Gd3Ga5O12 in Ia-3d, on the r2SCAN structure
functional: B3LYP
computed minimum vertical gap between the valence and conduction bands: 5.51 eV
expt.: band gap = 5.7 eV (garnet, 298 K)

corundum-type Cr2O3
functional: revPBE+D3
remark: without LO-TO splitting
maximum zone-center phonon frequency (no LO-TO splitting): 638 cm^-1